DFT results

Compound, Symmetry, System, Functional, Result
TiFeRhGe, #216, on the lattice of MnFeRhGe, mBEEF, density of electronic states g(E) within roughly 0.2 eV on either side of the Fermi level 0.407 states/eV per atom; Fermi velocity averaged over the Fermi surface 2.881 10⁵ m/s; near-EF spin polarization 98.22 %; largest local spin magnetic moment μ_spin 1.247 Bohr magnetons
Ni5AuIn2, #139, on the lattice of CoNi5In2, WC, density of electronic states g(E) within roughly 0.2 eV on either side of the Fermi level 0.899 states/eV per atom; near-EF spin polarization -17.01 %; largest local spin magnetic moment μ_spin 0.106 Bohr magnetons
BaSrRhPb, R3m, -, DFT (r2SCAN), density of electronic states g(E) within roughly 0.2 eV on either side of the Fermi level 1.013 states/eV per atom
Co3Pd2, #123, -, optB88-vdW, density of electronic states g(E) within roughly 0.2 eV on either side of the Fermi level 1.229 states/eV per atom; near-EF spin polarization -74.37 %; largest local spin magnetic moment μ_spin 1.859 Bohr magnetons
NdAuIn3, #107, on the lattice of NdCuIn3, DFT-PBEsol, density of electronic states g(E) within roughly 0.2 eV on either side of the Fermi level 1.519 states/eV per atom; near-EF spin polarization 77.39 %; largest local spin magnetic moment μ_spin 3.172 Bohr magnetons
ZnAg3, #221, -, WC, density of electronic states g(E) within roughly 0.2 eV on either side of the Fermi level 0.268 states/eV per atom; Fermi velocity averaged over the Fermi surface 11.70 10⁵ m/s
TiCoPtAl, #51, -, DFT-PBEsol, density of electronic states g(E) within roughly 0.2 eV on either side of the Fermi level 0.651 states/eV per atom
PtIrNi2Al4, #25, -, TPSS, density of electronic states g(E) within roughly 0.2 eV on either side of the Fermi level 0.340 states/eV per atom